First-principles data

low-density amorphous InGaZnO4 (4.75 g/cm³), Ga atom (neighbours O at 1.83, 1.88 and 1.93 Å; H at 1.53 Å; nearest metal In at 2.99 Å; 1.53 Å from the defect) at an O vacancy holding two H (charge 0; as two H on metals; the missing O was bonded to 1 In, 1 Ga and 1 Zn; nearest metals Ga at 2.0 Å, Zn at 2.2 Å, In at 2.2 Å, Ga at 3.0 Å and Zn at 3.7 Å); DFT-r2SCAN (remark: such values missed their lab check; a learned potential made the glass); quadrupole coupling C_Q of ⁷¹Ga -30.9 MHz; field-gradient asymmetry η 0.29
amorphous phase of In-Ga-Zn-O with 1:3:2 cation stoichiometry, Ga atom (bonded to 5 O; 2.57 Å from the defect) at interstitial H (charge -1; as H on metal; nearest metals Zn at 1.9 Å, In at 1.9 Å, Ga at 2.6 Å, In at 2.8 Å and Zn at 2.8 Å); DFT-r2SCAN (remark: such values missed their lab check; a learned potential made the glass; usually not the lowest form at this charge; includes a lasting rearrangement of the glass); quadrupole coupling C_Q of ⁷¹Ga -13.9 MHz; field-gradient asymmetry η 0.85
amorphous phase of In-Ga-Zn-O with 2:2:1 cation stoichiometry, Ga atom (bonded to 5 O at 1.87 to 2.12 Å), defect-free, melt-quenched sample 6; r²SCAN with semicore states (remark: such values missed their lab check; a learned potential made the glass); quadrupole coupling C_Q of ⁷¹Ga 17.8 MHz
amorphous form of Ga2O3, Ga atom (bonded to 4 O; 2.43 Å from the defect) at an O vacancy holding two H (charge +2; as one H on metal and a hydroxyl; the missing O was bonded to 3 Ga; nearest metals Ga at 1.8 Å, Ga at 1.9 Å, Ga at 2.4 Å, Ga at 3.1 Å and Ga at 3.5 Å); LAK on r²SCAN geometries (remark: such values missed their lab check; a learned potential made the glass); quadrupole coupling C_Q of ⁷¹Ga -13.2 MHz